{"compound": "bcc gold", "system": "(110) face, 6.9 Å film", "expt.": "Au (fcc, Fm-3m): mean surface energy 1.4 J/m²", "method": "MACE-MPA-0 (machine-learned potential)", "surface energy per unit area [J/m²]": 0.74}
{"compound": "zinc-blende tantalum carbide", "system": "(110) face, 6.8 Å film", "method": "r2SCAN", "calculated E_gap [eV]": 0.28}